Simulation summary

## Ni2CuAl2 in R3m, neutral Al vacancy (next to 6 Al, 3 Cu and 3 Ni), 35-atom cell
r2SCAN results
mean outward displacement of first-shell atoms from the defect site: -0.018 Å
largest host-atom relaxation distance: 0.057 Å

## bcc columbium, substitutional chromium, 1-in-32 replacement
BEEF-vdW results
density of states within about 0.4 eV of the Fermi energy: 1.446 states/eV per atom

## La2Ru2Ga2C, (100) film, about 13 Å thick (on the ordered crystal's own axes), with Al for the outermost Ga
PBEsol results
mean nearest-neighbour distance: 2.278 Å
distance between the outermost atomic planes: 11.50 Å
nearest-neighbor distance between a substituted site and the rest of the film: 2.461 Å

## Co2USi2 in Fmmm, No. 69, neutral interstitial hydrogen, periodic cell with 30 atoms
LDA results
density of states within about 0.4 eV of the Fermi energy: 1.714 states/eV per atom
spin polarisation near the Fermi level: 5.08 %
net spin magnetisation per cell: 4.98 Bohr magnetons
highest spin moment of any atom: 1.208 Bohr magnetons

## CuRh5Fe4 in P4/mmm, No. 123, (101) slab, t_film = 5.8 Å
PBEsol results
WF: 4.4 eV

## Sc5SbSe4 in Immm, No. 71, (100) slab, t_film = 11.0 Å
r2SCAN+SOC results
density of states within about 0.2 eV of the Fermi energy: 0.602 states/eV per atom

## Ga2In2La3 in C2/m, No. 12, (010) slab, t_film = 6.2 Å
HSE12 results
density of states within about 0.2 eV of the Fermi energy: 0.500 states/eV per atom

## Zn6MgTe7 in R3m, No. 160
r2SCAN results
unit-cell parameter a: 4.352 Å
lattice parameter c: 74.93 Å

## epsilon-Fe3Ge, substitutional copper impurity at the germanium site, 1-in-6 replacement
PBEsol results
density of states within about 0.4 eV of the Fermi energy: 0.846 states/eV per atom
spin polarisation near the Fermi level: -8.57 %
net spin magnetisation per cell: 37.4 Bohr magnetons
highest spin moment of any atom: 2.150 Bohr magnetons

## NbTi2CrN4 in R3m, No. 160, neutral nitrogen vacancy (next to 6 Ti), periodic cell with 32 atoms
r2SCAN+rVV10 results
remark: doubtful
net spin magnetisation per cell: 9.942 Bohr magnetons

## Ca4Ru4BC3 in I4mm
PET-MAD-S 1.6 (machine-learned potential) results
isotropic shear modulus μ (Hill approximation): 38.56 GPa
polycrystalline Young's modulus (Hill): 96.79 GPa
highest zone-center phonon frequency of the computed cell: 619.9 cm⁻¹
energy of mixing ΔE_mix (reference states: CaRuB and CaRuC, both in space group P4/nmm): -7.746 meV atom⁻¹
polycrystalline Poisson's ratio ν (Hill average): 0.255
vL (polycrystal): 5.178 km/s

## Al2Fe3Si3 in P-1, No. 2, substitutional germanium impurity at the silicon site (6-fold site), 1-in-12 replacement
AM05 results
remark: doubtful: it includes the strain energy of another functional's geometry
substitution energy: 0.7 eV

## Mn8Co in I4/mmm
MEAM (force field) results
remark: not the ground state
bulk modulus: 143 GPa

## Al4CoRh5 in P4/mmm, No. 123, (110) slab, t_film = 8.3 Å
PBEsol results
magnetic moment per atom: 0.3 μ_B/atom

## SnCu3 in Pm-3m, No. 221, (111) slab, t_film = 6.6 Å
r2SCAN+SOC results
remark: doubtful
WF: 4.6 eV

## Hf2MgC in R-3m, No. 166, (11-20) slab, t_film = 9.8 Å
HSE06 results
WF: 3.3 eV